Simulation summary

Calculations on vacancy-mediated rhenium diffusion in Zr (P6₃/mmc) (substitutional on the Zr site, paired with V_Zr) with r2SCAN (remark: this method missed its lab check on differences between solutes) yield an activation energy of diffusion with equilibrium vacancies of 3.08 eV and an activation energy of diffusion at a fixed vacancy concentration of 0.78 eV.
With r2SCAN, we obtain for vacancy-mediated sodium diffusion in MoP (P6̄m2) (substitutional on the Mo site, paired with a Mo vacancy, chemical potentials limited by the elemental phases or spontaneous vacancy formation, competing compounds neglected) (remark: this method missed its lab check; a structure wasn't relaxed in its final electronic state; diffusion in real samples may be far faster) a Q with thermal equilibrium vacancies (Mo-rich limit) of 6.02 eV and a Q with thermal equilibrium vacancies (P-rich limit) of 4.61 eV.
With PBEsol on r²SCAN geometries, we obtain for K migration by the vacancy mechanism in TaN (P-6m2) (on Ta's site, paired with a vacancy of Ta, rich limits set by the pure elements or spontaneous vacancies, ignoring other compounds) (remark: the same calculation in r2SCAN missed its lab check; a structure wasn't relaxed in its final electronic state; diffusion in real samples may be far faster) a Q with thermal equilibrium vacancies (Ta-rich limit) of 6.44 eV and a Q with thermal equilibrium vacancies (N-rich limit) of 3.77 eV.
Calculations on vacancy-mediated rhenium diffusion in RuSi (Pm3̄m) (substitutional on the Si site, paired with a Si vacancy, chemical potentials limited by the elemental phases or spontaneous vacancy formation, competing compounds neglected) with RPBE on r²SCAN geometries (remark: the same calculation in r2SCAN missed its lab check; may not be converged with the cell's size; diffusion in real samples may be far faster) yield a Q with thermal equilibrium vacancies (Ru-rich limit) of 1.64 eV and a Q with thermal equilibrium vacancies (Si-rich limit) of 2.11 eV.
With optB86b-vdW on r²SCAN geometries, we obtain for Ir migration by the vacancy mechanism in MoC (P-6m2) (on Mo's site, paired with a vacancy of Mo, rich limits set by the pure elements or spontaneous vacancies, ignoring other compounds) (remark: the same calculation in r2SCAN missed its lab check; diffusion in real samples may be far faster) a Q with thermal equilibrium vacancies (Mo-rich limit) of 9.12 eV and a Q with thermal equilibrium vacancies (C-rich limit) of 8.67 eV.
Calculations on vacancy-mediated antimony diffusion in Ru₂Al₃ (I4/mmm) (substitutional on the Al site, paired with an Al vacancy, chemical potentials limited by the elemental phases or spontaneous vacancy formation, competing compounds neglected) with r2SCAN (remark: this method missed its lab check; an upper bound; diffusion in real samples may be far faster) yield a Q with thermal equilibrium vacancies (Ru-rich limit) of 3.05 eV and a Q with thermal equilibrium vacancies (Al-rich limit) of 4.33 eV.
With PBEsol on r²SCAN geometries, we obtain for vacancy-mediated calcium diffusion in Ti₂AlN (P6₃/mmc) (substitutional on the Al site, paired with V_Al) (remark: the same calculation in r2SCAN missed its lab check; diffusion in real samples may be far faster) an equilibrium-vacancy diffusion activation energy with μ_Al set to bulk Al of 3.73 eV.
With optB86b-vdW on r²SCAN geometries, we obtain for vacancy-mediated platinum diffusion in IrSi (Pnma) (Ir-substitutional, in a pair with V_Ir, axes chosen so that c > a > b, rich limits at Δμi = 0 or zero vacancy formation energy, whichever is reached first, without other compounds) (remark: the same calculation in r2SCAN missed its lab check; an upper bound; diffusion in real samples may be far faster) a Q with thermal equilibrium vacancies (Ir-rich limit) of 4.42 eV and a Q with thermal equilibrium vacancies (Si-rich limit) of 3.12 eV.
With r2SCAN, we obtain for vacancy-mediated hafnium diffusion in TiN (Fm3̄m) (substitutional on the Ti site, paired with a Ti vacancy, chemical potentials limited by the elemental phases or spontaneous vacancy formation, competing compounds neglected) (remark: this method missed its lab check; diffusion in real samples may be far faster) a Q with thermal equilibrium vacancies (Ti-rich limit) of 6.78 eV and a Q with thermal equilibrium vacancies (N-rich limit) of 4.57 eV.
With RPBE on r²SCAN geometries, we obtain for vacancy-mediated palladium diffusion in RhSi (Pnma) (Si-substitutional, in a pair with V_Si, axes chosen so that c > a > b, rich limits at Δμi = 0 or zero vacancy formation energy, whichever is reached first, without other compounds) (remark: the same calculation in r2SCAN missed its lab check; diffusion in real samples may be far faster) a Q with thermal equilibrium vacancies (Rh-rich limit) of 1.41 eV and a Q with thermal equilibrium vacancies (Si-rich limit) of 2.99 eV.